First-principles data

compound; symmetry; case; functional; remark; electron affinity [eV]; measured
AlS; -; aluminum-site cadmium (Cd_Al) in a sheet, 1 of 18 replaced; DFT (LDA); doubtful; 5.71; -
CoC2N2S2; C2/m; two-dimensional structure, 1-layer; r2SCAN+rVV10; -; 4.94; -
GeSi5; Imm2; (100) facet, 7.8 Å thick hydrogen-passivated film; DFT-PBEsol; -; 3.59; -
ZnSnBi2; R3m; (11-20) surface, 4.7 Å film; DFT-PBE; -; 4.06; -
WMoSTe3; Cm; sheet, 3 layers; vdW-DF-cx; doubtful; 4.81; -
GaAlO3; R3c; (11-20) surface, 7.3 Å film; RPBE; -; 4.51; -
zincblende CdSe; -; (110) facet, 8.6 Å thick film; BLYP+D3(BJ); -; 4.01; CdSe (P63mc): electron affinity 4.95 eV (approximate value)
wurtzite LiCl; -; (11-20) facet, 13.7 Å thick film; DFT-PBEsol; -; 1.82; -
ilmenite LiNbO3; -; (0001) facet, 14.2 Å thick film; PBE+D2; -; 2.68; LiNbO3 (R3c): electron affinity 1.5 eV
CuPt-ordered InAlP2; -; (11-20) facet, 8.1 Å thick film; r2SCAN+SOC; -; 3.99; -
GeSiO4; C2/m; (100) facet, 8.7 Å thick film; DFT-PBEsol; -; 6.13; -
MoSe2; -; two-dimensional structure; PBEsol+U; -; 3.76; -
NaMgAs; P4/nmm; (101) facet, 11.2 Å thick film; HSE06@PBE; -; 4.15; -
SiP; -; neutral silicon on the phosphorus site (Si_P) (site 1 of 3) in a sheet, 36-atom host supercell; DFT-PBEsol; doubtful; 5.12; -
Ag2LiCl2Br; P3m1; (11-20) facet, 7.7 Å thick film; DFT-PBEsol; -; 4.07; -
Sn7ZnO8; Cm; sheet, 2 layers; PBE+D3(BJ); doubtful; 3.54; -
Al5P3As2; R3m; (11-20) facet, 7.9 Å thick film; DFT-PBEsol; -; 4.43; -
Pb5SeTe4; C2/m; (100) facet, 19.8 Å thick film; DFT-HSE06; -; 3.93; -
wurtzite InP; -; (10-10) facet, 14.6 Å thick film; DFT-PBE; -; 4.31; InP (F-43m): electron affinity 4.35 eV
PtSe2; -; two-dimensional structure; HSE06@PBE; -; 4.16; -
GaAlP2; Pmc2_1; (010) facet, 13.3 Å thick film; HSE06@PBE; -; 3.50; -
Sn3S2Se4; Cm; sheet, 1 layer; optB88-vdW; doubtful; 5.32; -
In2GaP3; I-4m2; (100) facet, 10.1 Å thick film; PBE+D3(BJ); -; 4.19; -
GaAlN2; R3m; (11-20) surface, 7.8 Å film; DFT (LDA); -; 3.95; -
bulk Janus 3R-MoSSe; -; two-dimensional structure, 3-layer-thick film; PBE+D3(BJ); doubtful; 3.60; -
wurtzite SiGe; P6_3mc; (11-20) facet, 5.9 Å thick hydrogen-passivated film; DFT (LDA); -; 3.00; -
geversite (PtSb2); -; (001) facet, 12.9 Å thick film; DFT-PBEsol; -; 4.54; -
Sn2SeS3; P-3m1; two-dimensional structure, 2-layer-thick film; PBE+D3(BJ); -; 5.25; -
In4GaAlN6; Cm; (010) facet, 5.1 Å thick film; DFT-PBEsol; -; 4.60; -
Sr2H3I; P-3m1; (11-20) facet, 6.4 Å thick film; DFT (LDA); -; 1.68; -
InAlPSb; R3m; (11-20) surface, 8.4 Å film; DFT-PBEsol; -; 4.10; -
PbMgSeTe; R3m; (11-20) surface, 8.5 Å film; DFT-r2SCAN; -; 3.38; -